{"formula": "monoclinic zirconia", "case": "complex formed by F at the O position and an interstitial F atom, charge -1, spin 1/2, on the O site with 3 Zr at a mean 2.09 Å, about C1 symmetry, nucleus: Zr with 6 O at 2.13 to 2.30 Å and 2 F at 2.31 to 2.52 Å, with the most spin", "xc": "DD-PBE0 on HSE06 geometries", "remark": "hardly checked against measurements for such a metal; much of the isotropic part may be the PAW potential's error; the isotropic part is numerically unsure by about 3 MHz; the orbital term is left out, and may be large; the isotropic part lacks core polarization", "⁹¹Zr Fermi contact term A_iso [MHz]": 107}